Calculated properties

Compound	Space group	System	Method	Remark	Enthalpy of formation [eV/atom]	measured
BaSrLaTaO<sub>6</sub>	Cm, #8	-	MACE-MPA-0+D3(BJ) (machine-learned potential)	-	-3.33	-
Mg2Sb3As	Cm	-	PET-OMAD-S (machine-learned potential)	-	-0.18	-
W<sub>3</sub>B	Cmcm, #63	-	PET-MAD-S 1.6 (machine-learned potential)	-	-0.12	-
PtSSe	C2/m	sheet, 1 layer	PET-MAD-S 1.6 (machine-learned potential)	doubtful: it includes the strain energy of another functional's geometry	-0.44	-
Al<sub>2</sub>O<sub>3</sub>	C2/c, #15	-	r²SCAN	-	-3.17	Al2O3 (phase not stated): formation enthalpy -1676 kJ/mol (298.15 K)
Y<sub>6</sub>AsN<sub>2</sub>S<sub>2</sub>	C2/m, #12	-	MS-B86bl	doubtful: it includes the strain energy of another functional's geometry	-1.58	-
Co4Pt4Ni5Rh	Pm	-	BEEF-vdW	doubtful: it includes the strain energy of another functional's geometry	0.06	-
Sr<sub>3</sub>CaIr<sub>2</sub>Rh<sub>6</sub>	R3m, #160	-	r²SCAN	-	-0.34	-
Mg2CdHgTe4	I-4	-	GGA-PBEsol	-	-0.53	-
monoclinic Cd₂Zn₃TeSSe₃	Pm, #6	-	N12	-	-0.53	-
HfSn<sub>2</sub>GeO<sub>8</sub>	Immm, #71	-	mBEEF	doubtful: it includes the strain energy of another functional's geometry	-2.30	-
Sr2IrIn2	C2/m	-	optB88-vdW	doubtful: it includes the strain energy of another functional's geometry	-0.41	-
AgCu<sub>4</sub>	P4/nmm, #129	-	HSE	doubtful: it includes the strain energy of another functional's geometry	0.05	-
NiGe<sub>4</sub>	P4/nbm, #125	-	r²SCAN	doubtful	0.09	-
In<sub>5</sub>Bi	R32, #155	-	r²SCAN+SOC	doubtful: it includes the strain energy of another functional's geometry	0.04	-
Nb3Mo2CrC2N4	Cm	-	HSE	-	-0.42	-
HfZr<sub>2</sub>TiTe<sub>8</sub>	P2/m, #10	-	rVV10	-	-0.77	-
TaNbO5	P4/nmm	-	GGA-PBEsol	doubtful: two programs disagree under PBEsol	-2.79	-
TaMoNiAl	F-43m, #216	-	AM05	doubtful: it includes the strain energy of another functional's geometry	-0.14	-
Sr4In3AuN4	I4mm	-	GGA-PBEsol	-	-0.49	-
Ti<sub>3</sub>NbCo<sub>4</sub>Cu<sub>2</sub>	Amm2, #38	-	vdW-DF2	doubtful: it includes the strain energy of another functional's geometry	-0.15	-
Sr<sub>2</sub>FePtSn<sub>6</sub>	Amm2, #38	-	BEEF-vdW	-	-0.37	-
LaPd<sub>4</sub>Ge<sub>2</sub>	P4<sub>2</sub>/mnm, #136	-	WC	doubtful: it includes the strain energy of another functional's geometry	-0.74	-
Ti2MnTe6	C2/m	sheet, 1 layer	HSE	doubtful: it includes the strain energy of another functional's geometry	-0.64	-